Calculated properties

gas-phase reaction between MoOF$_4$ and HI yielding the addition product Mo(OH)F$_4$I
functional: ωB97X-D3(BJ)
Hirshfeld partial charge on the Mo atom of the first reactant: 1.13 e
d(H–I) of the reacting bond in the second reactant: 1.61 Å
Mayer bond order of the reacting H-I bond in the second reactant: 0.99

gas-phase addition MoO2(acac)2 + H2O → MoO(acac)2(OH)2, acac: acetylacetonate
functional: ωB97X-D3(BJ)
Hirshfeld partial charge on the Mo atom of the first reactant: 0.93 e
d(H–O) of the reacting bond in the second reactant: 0.96 Å
Mayer bond order of the reacting H-O bond in the second reactant: 1.00

gas-phase oxidative addition MoCp2 + SiH2Cl2 → MoH(SiHCl2)Cp2
functional: ωB97X-D3(BJ)
Hirshfeld partial charge on the Mo atom of the first reactant: 0.36 e
d(Si–H) of the reacting bond in the second reactant: 1.47 Å
Mayer bond order of the reacting Si-H bond in the second reactant: 0.94
Hirshfeld charge at the Si center of the second reactant: 0.35 e

gas-phase reaction between MoO$_2$Cl$_2$ and N$_2$H$_4$ yielding the addition product MoO(NH$_2$NH)(OH)Cl$_2$
functional: ωB97X-D3(BJ)
Hirshfeld partial charge on the Mo atom of the first reactant: 0.89 e
d(H–N) of the reacting bond in the second reactant: 1.02 Å
Mayer bond order of the reacting H-N bond in the second reactant: 0.99

gas-phase addition MoO2(acac)2 + HCl → MoO(acac)2(OH)Cl, acac: acetylacetonate
functional: ωB97X-D3(BJ)
Hirshfeld partial charge on the Mo atom of the first reactant: 0.93 e
d(H–Cl) of the reacting bond in the second reactant: 1.28 Å
Mayer bond order of the reacting H-Cl bond in the second reactant: 0.99

gas-phase reaction between MoOF$_4$ and SiH$_4$ yielding the addition product MoH(SiH$_3$O)F$_4$
functional: ωB97X-D3(BJ)
Hirshfeld partial charge on the Mo atom of the first reactant: 1.13 e
d(Si–H) of the reacting bond in the second reactant: 1.48 Å
Mayer bond order of the reacting Si-H bond in the second reactant: 0.96
Hirshfeld charge at the Si center of the second reactant: 0.29 e

the gas-phase addition MoO2(acac)2 + H2 → Mo(acac)2(OH)2, acac: acetylacetonate
functional: ωB97X-D3(BJ)
Hirshfeld partial charge on the Mo atom of the first reactant: 0.93 e
bond length r(H–H) for the reacting bond of reactant 2: 0.76 Å
MBO(H–H) for the reacting bond in the second reactant: 1.00

gas-phase reaction MoO2Cl2 + C6H5OH → MoO(OC6H5)(OH)Cl2, second reactant: a molecular model of a phenolic hydroxyl; surface modeled: an oxidised carbon mask, or a resist
functional: ωB97X-D3(BJ)
Hirshfeld partial charge on the Mo atom of the first reactant: 0.89 e
d(H–O) of the reacting bond in the second reactant: 0.96 Å
Mayer bond order of the reacting H-O bond in the second reactant: 0.96

gas-phase reaction Mo(CO)5 + SiF(OH)(OSiH3)2 → MoH(OSiF(OSiH3)2)(CO)5, second reactant: a molecular model of a silanol beside a fluoride; surface modeled: silica
functional: ωB97X-D3(BJ)
Hirshfeld partial charge on the Mo atom of the first reactant: 0.27 e
d(H–O) of the reacting bond in the second reactant: 0.96 Å
Mayer bond order of the reacting H-O bond in the second reactant: 0.93

gas-phase reaction between MoO$_2$I$_2$ and NH$_3$ yielding the addition product MoO(NH$_2$)(OH)I$_2$
functional: ωB97X-D3(BJ)
Hirshfeld partial charge on the Mo atom of the first reactant: 0.75 e
d(H–N) of the reacting bond in the second reactant: 1.01 Å
Mayer bond order of the reacting H-N bond in the second reactant: 1.00

gas-phase reaction MoOF4 + SiH(OSiH3)3 → MoH(OSi(OSiH3)3)F4, second reactant: a molecular model of a hydride; surface modeled: silica
functional: ωB97X-D3(BJ)
Hirshfeld partial charge on the Mo atom of the first reactant: 1.13 e
d(Si–H) of the reacting bond in the second reactant: 1.47 Å
Mayer bond order of the reacting Si-H bond in the second reactant: 0.97
reaction-site Si charge in the second reactant from Hirshfeld population analysis: 0.56 e

gas-phase reaction between MoO$_2$Cl$_2$ and Si$_2$H$_6$ yielding the addition product MoO(SiH$_3$O)(SiH$_3$)Cl$_2$
functional: ωB97X-D3(BJ)
Hirshfeld partial charge on the Mo atom of the first reactant: 0.89 e
bond length r(Si–Si) for the reacting bond of reactant 2: 2.33 Å
MBO(Si–Si) for the reacting bond in the second reactant: 0.95
reaction-site Si charge in the second reactant from Hirshfeld population analysis: 0.2 e

gas-phase reaction between MoO$_2$I$_2$ and SiH$_4$ yielding the addition product MoH(O)(SiH$_3$O)I$_2$
functional: ωB97X-D3(BJ)
Hirshfeld partial charge on the Mo atom of the first reactant: 0.75 e
d(Si–H) of the reacting bond in the second reactant: 1.48 Å
Mayer bond order of the reacting Si-H bond in the second reactant: 0.96
Hirshfeld charge at the Si center of the second reactant: 0.29 e

gas-phase reaction between MoO$_2$I$_2$ and HCl yielding the addition product MoO(OH)ClI$_2$
functional: ωB97X-D3(BJ)
Hirshfeld partial charge on the Mo atom of the first reactant: 0.75 e
d(H–Cl) of the reacting bond in the second reactant: 1.28 Å
Mayer bond order of the reacting H-Cl bond in the second reactant: 0.99

the gas-phase addition MoOF4 + BCl3 → Mo(BCl2O)ClF4
functional: ωB97X-D3(BJ)
Hirshfeld partial charge on the Mo atom of the first reactant: 1.13 e
d(B–Cl) of the reacting bond in the second reactant: 1.74 Å
Mayer bond order of the reacting B-Cl bond in the second reactant: 1.33
Hirshfeld charge at the B center of the second reactant: 0.16 e